Calculated properties

| compound | space group | system | theory | remark | result |
|---|---|---|---|---|---|
| hafnium oxide | Pca21 | substitutional Ta on the Hf site paired with substitutional Si on the Hf site, energetically preferred configuration in each charge state | DD-r²SCAN | the supercell may bias an open shell's anisotropy; not checked against measurements | lowest principal elastic dipole moment at charge -2 and EF = Ev (positive sign: defect expands the lattice) 3.4 eV; elastic dipole tensor, middle principal component, q = -2, EF at VBM, positive if the defect expands the lattice 8.8 eV; elastic dipole tensor, max. principal value (q = -2, EF at VBM, > 0 for expansion) 16.3 eV |
| 4H-silicon carbide | - | O interstitial paired with substitutional Al on the Si site, energetically preferred configuration in each charge state | DFT-HSE06 | not checked against measurements | lowest principal elastic dipole moment at charge +1 and EF = Ev (positive sign: defect expands the lattice) 10.8 eV; elastic dipole tensor, middle principal component, q = +1, EF at VBM, positive if the defect expands the lattice 15.0 eV; elastic dipole tensor, max. principal value (q = +1, EF at VBM, > 0 for expansion) 28.9 eV |